Computed values

HISS predicts that a Si dangling bond (backed by three Si, a model of the Pb1 centre) with Al in place of the Si near the interface of Si4O5N2/Si(001) interface (1.1 Å into the Si from interface 2) (remark: one site in one model; a hybrid's energy for a metal is a doubtful reference; not checked against measurements) has a passivation reaction energy (negative if exothermic) exchanging atoms with fcc Al and Si (Fermi level at mid-gap of Si) of -0.18 eV.